DFT results

r2SCAN-L run on SrNiCuSi (R3m) (remark: doubtful: it includes the strain energy of another functional's geometry) finished: enthalpy of formation = -0.38 eV/atom
r²SCAN run on CoPd2PtTe6 (R-3), pressure: 0.5 GPa finished: calculated band gap Eg = 0.00 eV